First-principles data

Calculations on an atomically thin sheet of CoSeBr (C2/m) (1-layer slab) with r2SCAN+rVV10 yield a reciprocal of the direction-averaged inverse hole effective mass of 1.238 m0.
Calculations on Cu3VSeS3 (R3m) with AM05 yield a reciprocal of the direction-averaged inverse hole effective mass of 0.656 m0 and an E_mix (ref. Cu3VSe4 and Cu3VS4, both P-43m) of -1.978 meV/atom.
With DFT-PBEsol, we obtain for Cs2CuMnI3Cl3 (Fmm2) (remark: doubtful: the gap is so narrow that the bands may be inverted) a reciprocal of the direction-averaged inverse hole effective mass of 0.316 m0.
Calculations on BaSr3N2FBr (P2/m) with DFT-PBEsol (remark: doubtful) yield a reciprocal of the direction-averaged inverse hole effective mass of 3.860 m0.
Calculations on Ga5As3Se3 (Pmm2) with DFT (r2SCAN) yield a reciprocal of the direction-averaged inverse hole effective mass of 0.665 m0, a G_H of 30.87 GPa, a Young's modulus (Voigt–Reuss–Hill average) of 77.05 GPa, a Hill-averaged Poisson ratio of 0.248, a longitudinal sound speed in the polycrystalline material of 4.256 km s⁻¹ and a S-wave velocity of the polycrystalline material of 2.463 km s⁻¹.
Calculations on an atomically thin sheet of CaPb2Br6 (C2/m) (1-layer slab) with rVV10 yield a reciprocal of the direction-averaged inverse hole effective mass of 1.645 m0.
Calculations on Mg2Cd2HgSeTe4 (C2) with DFT (LDA) yield a reciprocal of the direction-averaged inverse hole effective mass of 0.202 m0.
With DFT (LDA), we obtain for Cs2NaLaBr2Cl4 (I4/mmm) a reciprocal of the direction-averaged inverse hole effective mass of 1.511 m0.